Computed values

Experimentally, Ta2B (C16, I4/mcm) has a density of 15.18 g/cm³ (X-ray density). Within DFT-PBE, Ta2B (space group Cmcm) is found to have a volumetric mass density of 15.04 g cm⁻³, a crystal binding energy relative to isolated atoms of 8.06 eV/atom and an electronic DOS g(E_F) of 0.48 per eV per atom.

Experiment gives CuS (P63/mmc) a cohesive energy of 670.2 kJ/mol (298 K). Experiment gives CuS (covellite, P63/mmc) a density of 4.682 g/cm³ (298 K, X-ray density). CuS (space group R-3m) was studied in DFT-r2SCAN, where its volumetric mass density equals 4.55 g cm⁻³, its energy relative to competing phases equals 51 meV atom⁻¹, its crystal binding energy relative to isolated atoms equals 3.66 eV/atom and its electronic DOS g(E_F) equals 0.38 per eV per atom.

Sr2MnRuO6 (space group I4/m) was studied in DFT-r2SCAN, where its volumetric mass density equals 5.99 g cm⁻³, its energy relative to competing phases equals 11 meV atom⁻¹, its crystal binding energy relative to isolated atoms equals 5.35 eV/atom and its electronic DOS g(E_F) equals 0.08 per eV per atom.

Within r2SCAN+D4, (C3H7N2S3)(SCN) (space group P1) is found to have a volumetric mass density of 1.49 g cm⁻³.

Within DFT-r2SCAN, cubic double perovskite Sr2CrReO6 is found to have a volumetric mass density of 7.11 g cm⁻³, a crystal binding energy relative to isolated atoms of 5.77 eV/atom and an electronic DOS g(E_F) of 0.257 per eV per atom.

NaLiMn2O5 (space group P-1) was studied in r2SCAN+U, where its volumetric mass density equals 3.89 g cm⁻³.

Within DFT-r2SCAN, K2SrWO5 (space group C2) is found to have a volumetric mass density of 4.40 g cm⁻³, an energy relative to competing phases of 115 meV atom⁻¹ and a crystal binding energy relative to isolated atoms of 5.25 eV/atom.

NaMn2AgBi2 (space group P4mm) was studied in r2SCAN+rVV10, where its volumetric mass density equals 7.75 g cm⁻³, its crystal binding energy relative to isolated atoms equals 2.82 eV/atom and its electronic DOS g(E_F) equals 0.278 per eV per atom.